DFT results

According to PBEsol, a neutral Sb-on-Al antisite (next to 1 As and 3 Sb) in Al3AsSb2 (No. 8) (30-atom cell) has an average outward displacement of the defect's nearest neighbors of 0.261 angstrom and a maximum host-atom displacement Δr_max of 0.362 angstrom.
At the PBEsol level, AgAuBa2Bi2 (No. 187) (remark: doubtful) shows a DOS near EF (about ±0.2 eV) of 0.045 states/eV per atom.